First-principles data

optB88-vdW//r²SCAN+rVV10 run on clean Ru(0001), reaction Hf(MeCp)2Me(OMe) → Hf(MeCp)2(OMe)* + Me* (Hf(MeCp)2Me(OMe) = methoxo(methyl)bis(methylcyclopentadienyl)hafnium) at a full inhibitor layer of butanal (bound by butanal → C4H7O* + ½ H2; 3.8 per nm²), 1.57 nm² cell (remark: not checked against measurements; a product has no bond to the surface, and might desorb) finished: reaction energy to the adsorbed products, relative to the separated reactants = -0.09 eV
r²SCAN+rVV10 run on amorphous SiO2 with 4.1 OH per nm², reaction [C6H4N3]* + HfCp(NMe2)3 → NMe2* + [C6H4N3]Hf(C5H5)(NMe2)2 (HfCp(NMe2)3 = (cyclopentadienyl)tris(dimethylamido)hafnium) at a full inhibitor layer of benzotriazole (bound by benzotriazole + OH* → C6H4N3* + H2O; 2.1 per nm²), 1.45 nm² cell (remark: not checked against measurements; one patch of a glass that a learned potential made; the separated products may be too high; the slab has a lower form) finished: overall reaction energy, separated reactants to separated products = -0.49 eV
rev-vdW-DF2 run on N2(a) → 2 N(a) over Mo(111) (remark: not checked against measurements) finished: ΔrE for separately adsorbed species = -1.75 eV